Computed values

We ran HSE06 on a (101)-oriented slab of Bi₂Ti (about 9 Å thick, with Sb for the outermost Bi) and found that its calculated energy band gap is 0.00 eV.
We ran r2SCAN on Nb-site Ta (Ta_Nb) in RbB₂NbO₆ in Pmn2₁, no. 31 (1 in 4) and found that its calculated max. energy gap near E_F is 3.816 eV and its calculated E_gap (HOMO-LUMO) is 3.816 eV.
We ran HISS on Ni₅Pt₂Co₂(001) surface in C2/m, no. 12 (10.8 Å film) (remark: doubtful: it includes the strain energy of another functional's geometry) and found that its surface energy γ is 1.50 J m-2.
When manganese mononitride(110) surface in I4/m, no. 87 (15.8 Å film) is calculated with OFR2, the density of electronic states g(E) within roughly 0.2 eV on either side of the Fermi level is 0.717 states/eV per atom.
We ran r2SCAN on BiAuBaSe₃ in P2₁/m, no. 11 (remark: doubtful) and found that its electron band mass is 0.30 m0.
We ran r2SCAN on a neutral Bi vacancy in Ti6InBi in Pm-3 (32-atom cell, from the pure elements) and found that its formation energy E_f is 3.89 eV.
When Ba2SrGaO in P4/mmm is calculated with HISS, the bulk elastic modulus is 37 GPa.
When PtNiNa₄Se₄ in Cm, no. 8 is calculated with LDA, the atomic volume is 20.4 A^3/atom.
We ran r2SCAN on Bi₃AsSe₂ in C2/c, no. 15 and found that its ΔE_f is -0.11 eV/atom.
When a sheet of TeSe2 in R-3m (1 layer) is calculated with rVV10, the cleavage energy is 0.40 J m-2.
We ran PBEsol on Al-site Tl (Tl_Al) in AlTi₄ in C2/c, no. 15 (1 in 6) (remark: doubtful: the average over energy may be far from the value at the Fermi level itself, and can even change the other way) and found that its density of electronic states g(E) within roughly 0.4 eV on either side of the Fermi level is 1.285 states/eV per atom.
We ran HSE06 on In₂AuPd(101̄0) surface in P3̄m1, no. 164 (14.5 Å film) and found that its density of electronic states g(E) within roughly 0.2 eV on either side of the Fermi level is 0.323 states/eV per atom.
When NbTi₄N₄(100) surface in I4/m, no. 87 (10.0 Å film) is calculated with PBEsol, the calculated energy band gap is 0.00 eV.
When a (001)-oriented slab of Sr₂SbBr (about 10 Å thick ({100} on the underlying cubic axes)) is calculated with HISS, the VBM depth below vacuum is 4.28 eV.
We ran r2SCAN+SOC on Sn₂Au₄Sb in P2₁/m, no. 11 and found that its density of electronic states g(E) within roughly 0.4 eV on either side of the Fermi level is 0.402 states/eV per atom.
When B-site Ga (Ga_B) (9-fold site) in Ta₃B₄ in Immm, no. 71 (1 in 20) is calculated with r2SCAN, the unit-cell edge length a is 3.174 Å, the b is 3.312 Å, the c is 14.10 Å, the average of the 2 shortest interatomic distances from the doping site is 2.046 Å and the change in average atomic volume is 2.754 %.